Computed values

When substitutional Ni on the S site in SO3 [P2_1/c, No. 14] (substituted fraction x = 1/8) is calculated with r2SCAN, the net μ_spin per cell is 2 μB and the largest on-site spin moment is 0.658 μB. We ran PBEsol on substitutional Li on the S site (site 3 of 3) in TiS3 [P2_1/m, No. 11] (substituted fraction x = 1/24) (remark: doubtful) and found that its net μ_spin per cell is 0.000 μB and its largest on-site spin moment is 0.000 μB. When the neutral Sc vacancy (site 2 of 2) in ordered Sc0.4In0.6N [R3m, No. 160] (supercell of 30 atoms) is calculated with r²SCAN+D3(BJ)-ATM, the net μ_spin per cell is 3 μB and the largest on-site spin moment is 0.729 μB. We ran AK13 on substitutional S on the Se site in HgMnC4N4Se4 [P1, No. 1] (substituted fraction x = 1/8) and found that its net μ_spin per cell is 10 μB and its largest on-site spin moment is 4.502 μB. When B substituting for Zn in Sr3ZnPtO6 [R-3c] (1 in 4) is calculated with r²SCAN+rVV10, the net μ_spin per cell is 1 μB and the largest on-site spin moment is 0.255 μB. We ran N12 on substitutional Zn on the Rh site in NiPdRhZr [Pmmm, No. 47] (substituted fraction x = 1/8) (remark: doubtful) and found that its net μ_spin per cell is 0.001 μB. When the neutral B vacancy in wurtzite BP (supercell of 36 atoms) is calculated with r2SCAN, the net μ_spin per cell is 1.072 μB and the largest on-site spin moment is 0.196 μB. When substitutional Bi on the Se site (site 1 of 3) in Ag3PSe4 [Pmn2_1, No. 31] (substituted fraction x = 1/16) is calculated with N12 (remark: doubtful), the net μ_spin per cell is 0.486 μB and the largest on-site spin moment is 0.110 μB.